Calculations on CuKSe [P6₃/mmc] with r²SCAN+rVV10 yield a lowest optical vibration of 54 cm⁻¹, a highest vibration at Γ, with the longitudinal shift of 218 cm⁻¹ and a frequency of K in step with its own copies of 125 cm⁻¹. With r²SCAN+rVV10, we obtain for Zn2GaPS2 [Imm2] a hole mass in the heaviest direction of 1.67 mₑ, a holes' distance to the next band at their edge of 0.06 eV, a least vertical distance from the electrons' band to the next, near its edge of 0.94 eV and a holes' least distance to the next band, among the states near their edge of 0.01 eV. With r²SCAN+rVV10, we obtain for GeSbAsSe₄ [R3m] a hole mass in the heaviest direction of 0.47 mₑ, a holes' distance to the next band at their edge of 1.36 eV, an electrons' least distance to the next band, among the states near their edge of 0.33 eV, a holes' least distance to the next band, among the states near their edge of 0.59 eV and a greatest mass of either carrier in any direction of 0.56 mₑ. With r²SCAN+rVV10 with independent particles and r²SCAN+rVV10's gap, where absorption reaches 1 per μm, we obtain for demicheleite-(Cl) (bismuth sulfochloride) (remark: by direct transitions alone, 0.24 eV above the indirect gap) a photon energy at which absorption reaches 1 per μm of 2.31 eV.